Task: estimate the B2GP-PLYP-D3(BJ)//ωB97X-D3(BJ) result for the gas-phase dissociation WO2(NEtMe)2 → WO(NEtMe)2 + O (remark: not checked against measurements).
Answer: bond dissociation energy (BDE) at 0 K 7.30 eV

Q: What does ωB97M-V//ωB97X-D3(BJ) give for the gas-phase dissociation SiMe2(OMe) → SiMe(OMe) + CH3 (remark: not checked against measurements)?
A: The bond dissociation energy (BDE) at 0 K is 2.07 eV.

Q: What does r²SCAN-D4//ωB97X-D3(BJ) give for O atom loss from gaseous MoO(OH)2 to form Mo(OH)2 (remark: not checked against measurements; a ground state's spin is unsure)?
A: The bond dissociation energy (BDE) at 0 K is 6.83 eV.

Task: estimate the PBE0-D3(BJ)//ωB97X-D3(BJ) result for I atom loss from gaseous GeHI2 to form GeHI (remark: not checked against measurements).
Answer: bond dissociation energy (BDE) at 0 K 1.59 eV

Q: What does r²SCAN-D4//ωB97X-D3(BJ) give for the removal of NH2 from gaseous SnCl(NH2)3 to leave SnCl(NH2)2 (remark: not checked against measurements)?
A: The bond dissociation energy (BDE) at 0 K is 2.77 eV.

Q: What does CCSD(T)//ωB97X-D3(BJ) give for the gas-phase dissociation SbCl2(NMe2) → SbCl(NMe2) + Cl (remark: not checked against measurements)?
A: The bond dissociation energy (BDE) at 0 K is 3.50 eV.

Task: estimate the ωB97M-V//ωB97X-D3(BJ) result for the gas-phase dissociation ZnEtF → ZnEt + F (remark: not checked against measurements).
Answer: bond dissociation energy (BDE) at 0 K 5.48 eV

Task: estimate the CCSD(T)//ωB97X-D3(BJ) result for the gas-phase dissociation Lu(OH) → Lu + OH (remark: not checked against measurements; an atom's spin-orbit lowering may be too small).
Answer: bond dissociation energy (BDE) at 0 K 6.06 eV